First-principles data

Q: What does r2SCAN+U give for MnSiF<sub>6</sub> (#176)?
A: The max. atomic moment is 4.31 μ_B, the saturation magnetic polarisation J<sub>s</sub> is 0.00 T and the energy gain of the FM state over the most stable alternative spin configuration is -1 meV per magnetic atom.

Q: What does PBE give for MnTlAs (manganese thallium arsenide) (#129)?
A: The max. atomic moment is 3.27 μ_B, the saturation magnetic polarisation J<sub>s</sub> is 0.00 T, the magnitude of the spin polarization at the Fermi level is 0.0 % and the energy gain of the FM state over the most stable alternative spin configuration is -211 meV per magnetic atom.

Task: estimate the r2SCAN+U result for Rb<sub>2</sub>CrO<sub>3</sub> (rubidium chromium oxide) (#60) (remark: the magnetic order is undecided).
Answer: max. atomic moment 1.59 μ_B, saturation magnetic polarisation J<sub>s</sub> 0.23 T and energy gain of the FM state over the most stable alternative spin configuration 0.0 meV per magnetic atom

Task: estimate the r2SCAN result for SrReO<sub>3</sub> (strontium rhenium oxide) (#167).
Answer: max. atomic moment 1.18 μ_B, saturation magnetic polarisation J<sub>s</sub> 0.00 T and energy gain of the FM state over the most stable alternative spin configuration -429 meV per magnetic atom